First-principles data

| Formula | Space group | Case | Method | Remark | Surface energy [J/m2] |
|---|---|---|---|---|---|
| Cd2PI | R3m | (11-20) surface, 8.7 Å film | PET-MAD-S 1.6 (machine-learned potential) | - | 0.27 |
| ordered AlP0.5As0.5 (11-20) | R3m | d_slab = 7.9 Å | r2SCAN | doubtful: it includes the strain energy of another functional's geometry | 0.93 |
| PdNiBi2 (11-20) | P-3m1 | d_slab = 4.3 Å | PBE | - | 0.50 |
| Al3BP4 (010) | Cm | d_slab = 7.4 Å | PBE+D3(BJ) | doubtful: it includes the strain energy of another functional's geometry | 0.95 |
| Pt2NiCd (010) | C2/m | d_slab = 5.5 Å | PET-OMat-S (machine-learned potential) | - | 1.50 |
| ordered Cd0.2Zn0.8Te (11-20) | R3m | d_slab = 4.3 Å | LDA | doubtful: it includes the strain energy of another functional's geometry | 0.41 |
| epsilon-TiH2 (101) | I4/mmm | d_slab = 7.6 Å | r2SCAN | doubtful: it includes the strain energy of another functional's geometry | 1.36 |
| B2 ScCu | Pm-3m | (110) surface, 4.6 Å film | optB86b-vdW | doubtful: it includes the strain energy of another functional's geometry | 1.46 |